When an O atom (bonded to 1 In and 3 Zn; 3.32 Å from the defect) at an O vacancy (charge 0; the missing O was bonded to 1 In, 1 Ga and 2 Zn; nearest metals Ga at 1.5 Å, In at 1.9 Å, Zn at 2.2 Å, Zn at 2.5 Å and In at 3.5 Å) in melt-quenched amorphous InGaZnO4 (quench rate 270 K/ps) is calculated with LAK on r2SCAN geometries (remark: such values missed their lab check; a learned potential made the glass), the ¹⁷O NMR quadrupolar coupling parameter C_Q is 2.68 MHz.